{"formula": "MgO", "case": "Cu in an interstitial position, q = +1, without phonon-carrier scattering", "xc": "HSE06 (partly with r2SCAN force constants) + T-matrix and Boltzmann transport", "remark": "the same calculation in r2SCAN missed its lab check on dopants that give free carriers; the defect's scattering is probably a little low; may not be converged in the phonon mesh; rough, as an atom is too loosely held to be harmonic", "κ_ph (T = 300 K, n_def = 1 × 10¹⁷ cm⁻³) [W m-1 K-1]": 54.8, "κ_ph (T = 300 K, n_def = 1 × 10¹⁸ cm⁻³) [W m-1 K-1]": 54.1, "κ_L at 300 K with 1 × 10¹⁹ defects/cm³ [W m-1 K-1]": 49.8, "κ_L at 300 K with 1 × 10²⁰ defects/cm³ [W m-1 K-1]": 33.7, "κ_L at 300 K with 1 × 10²¹ defects/cm³ [W m-1 K-1]": 12.2}